Calculated properties

## NiCaPN in #129, (100) facet, 10.9 Å film
r2SCAN results
calculated band gap Eg: 0.0 eV

## RhTi₂N in #166, phosphorus atom occupying a nitrogen lattice site, 1 in 7
PBEsol results
substitution energy: 3.6 eV